Computed values

CuEuTeO$_{6}$ [P$\bar{3}$1c, #163], temperature: 600 K by r2SCAN meta-GGA => median free path (heat carriers) 17 nm, median speed (heat carriers) 2.7 km/s, median lifetime (heat carriers) 6.2 ps
Cr$_{4}$GeSe$_{8}$ [F$\bar{4}$3m, #216], temperature: 600 K by r2SCAN meta-GGA => median free path (heat carriers) 59 nm, median speed (heat carriers) 2.1 km/s, median lifetime (heat carriers) 24 ps